Formula  Space group  Case  Theory  Strain-induced change in total energy [meV atom⁻¹]  Mean in-plane normal stress in the tension-positive convention [GPa]
2H-CuAlO₂  P6₃/mmc  +1% biaxial strain in the (10-10) plane  DFT-PBEsol  2.551  4.627